HSEsol run on Ti2Cr2GaS8 (Imm2), neutral V(Ti), 26-atom host supercell finished: net spin moment of the cell = 10 μB, largest spin moment on one atom = 2.921 μB
r²SCAN+SOC run on InSnSb2 (R-3m), Ga(In), 1 of 7 replaced finished: density of states within about 0.4 eV of the Fermi level = 0.483 states/eV per atom
PET-MAD-S 1.6 (machine-learned potential) run on ScPd3Au3 (R-3) (remark: without LO-TO splitting) finished: highest zone-center phonon frequency = 205 cm-1
GGA-PBEsol run on Mn3RhN (P-4m2) (remark: doubtful: the cell isn't fully relaxed) finished: density of states within about 0.4 eV of the Fermi level = 0.742 states/eV per atom, largest spin moment on one atom = 2.324 μB
r²SCAN+D3(BJ)-ATM run on Sc2AgAuAl2 (P3) finished: volume = 18.3 Å³/atom
optB88-vdW run on In2AlGa2As4Bi (C2221) (remark: doubtful: it includes the strain energy of another functional's geometry) finished: formation energy = -0.20 eV/atom
r²SCAN run on LaBi2Sb2 (010) surface (Cmcm), t_film = 13.7 Å finished: density of states within about 0.2 eV of the Fermi level = 0.680 states/eV per atom
SOGGA run on V2O3F3 (P1), Nb(V) (site 1 of 4), 1 of 12 replaced (remark: doubtful: it includes the strain energy of another functional's geometry) finished: substitution energy = -1.11 eV
optB86b-vdW run on cubic Laves phase YbAl2, neutral O(i), ytterbium-rich, 24 atoms/cell (remark: doubtful: it includes the strain energy of another functional's geometry) finished: formation energy = -4.31 eV
GGA-PBEsol run on ordered Zr0.75Ti0.25Sb0.5As0.5 (P3m1), neutral Sb(Ti), 32-atom host supercell finished: density of states within about 0.4 eV of the Fermi level = 0.395 states/eV per atom
GGA-PBEsol run on Pd4In3 (R-3) finished: density of states within about 0.4 eV of the Fermi level = 0.374 states/eV per atom
vdW-DF-C09 run on Ba2Cu2HfS5 (010) surface (C2/m), t_film = 7.8 Å finished: theoretical band gap = 1.44 eV
PBEsol+U run on Sr2ZnNAs (P21/m), (100) surface, 13.0 Å film finished: ionization energy = 2.26 eV
GGA-PBEsol run on Zr5FePt2 (010) surface (Pbam), t_film = 10.3 Å finished: density of states within about 0.2 eV of the Fermi level = 1.017 states/eV per atom
HSE run on Ca2YAg (110) surface (P4mm), t_film = 10.3 Å finished: theoretical band gap = 0.00 eV
mBEEF run on Sr3Si2As4 (C2/c) (remark: doubtful: it includes the strain energy of another functional's geometry) finished: formation energy = -0.95 eV/atom